First-principles data

When a Zn atom (bonded to 4 O; 3.87 Å from the defect) at an O vacancy holding two H (charge 0; as two H on metals; the missing O was bonded to 4 In; nearest metals In at 2.1 Å, In at 2.3 Å, In at 2.4 Å, In at 2.8 Å and Zn at 3.7 Å) in amorphous In-Zn oxide (In:Zn = 2:1) is calculated with r²SCAN (remark: such values missed their lab check; a learned potential made the glass), the ⁶⁷Zn quadrupolar coupling constant C_Q is 15.4 MHz and the asymmetry η_Q of the quadrupole coupling tensor is 0.63. When Ar trapped at a vacancy of Al in Mo3Al in Pm-3n (Ar next to 12 Mo, including the vacancy's formation, Ar taken from Ar gas, removed Al referred to the pure element) is calculated with r2SCAN+rVV10 on rescaled r2SCAN geometries (remark: not checked against measurements), the heat of solution without zero-point correction is 10.15 eV and the impurity solution energy after r2SCAN zero-point correction is 10.17 eV. We ran RPBE//r2SCAN+rVV10 on the etch step (*Ge)(*GeH)GeF2 + HF(g) → (*GeH)GeF3 + *GeH (HF breaking the Ge-Ge back bond; once the site has reacted with 1 HF) on slab of Ge(110) whose top-layer atoms are each capped with one H (cell area 1.36 nm²) (remark: not checked against measurements) and found that its initial-state adsorption energy E_ad (negative for binding) is -0.18 eV and its reaction energy from separated reactants to product is -0.59 eV. When Sn-O bond breaking in Sn(OH)3-OSn(OH)2CH3 by aqueous OH⁻, as a cluster model of a tin-oxo resist (hydrolytic pathway, 1 M etchant, 3 added explicit waters) is calculated with r2SCAN-D4/SMD//B3LYP-D4 (remark: this method missed its lab check; the metal has fewer neighbors than in many solids, so may react far more easily than its film; the metal may hold too few waters; ωB97M-V's barriers on metals are below measured ones; forms with a further bridge, which can be much lower, were left out), the Δ‡G at 25 °C (greatest increase from the reactants or any preceding local minimum) is 35.0 kJ/mol and the log10 of the Eyring rate constant per bond (s⁻¹) at 25 °C and 1 M etchant is 6.7. We ran HSE on the zinc-lithium pair (Zn_Ga–Li_Zn) in monoclinic InGaZnO4 (indium gallium zinc oxide) in P2/m, no. 10 (Ga and Zn ordered in rows, charge +1, spin 3/2, about C1 symmetry, nucleus: Zn with 5 O at 1.94 to 2.20 Å, part of the defect, 5.18 Å from the atom with the most spin) (remark: the isotropic part lacks core polarization) and found that its smallest-magnitude principal value of the ⁶⁷Zn hyperfine tensor is -8.16 MHz, its ⁶⁷Zn HFC tensor eigenvalue of intermediate magnitude is -8.85 MHz and its largest-magnitude principal value of the ⁶⁷Zn hyperfine tensor is -8.98 MHz. We ran r2SCAN+rVV10 on rescaled rev-vdW-DF2 geometries on an F-atom adlayer on NiAl(100) (Al-terminated) (10.6 F atoms per nm²) (remark: the same calculation in rev-vdW-DF2 missed its lab check on pure metals; the clean slab may be magnetic; metastable, as a structure with a displaced host atom lies lower) and found that its integral adsorption energy per F atom relative to gaseous HF − ½ H2, negative if exothermic is -2.19 eV. We ran DFT-LDA on V/N co-substituted tetragonal ZrO2 of space group P42/nmc, with V on 6.25% of cation sites and N on 3.12% of anion sites (stress-free, Zr30V2O62N2 SQS supercell, one configuration) (remark: not checked against measurements) and found that its ε_∞ (mean) is 5.82. We ran PW6B95-D3(BJ)//ωB97X-D3(BJ) on the gas-phase ligand exchange via proton transfer ScBr3 + CH3C(O)OH → Sc(CH3C(O)O)Br2 + HBr (remark: the same calculation in ωB97M-V missed its lab check on activation energies; the saddle lies below the separated products) and found that its 298 K activation enthalpy for the singlet channel measured from the separated-reactant asymptote is -70.9 kJ/mol.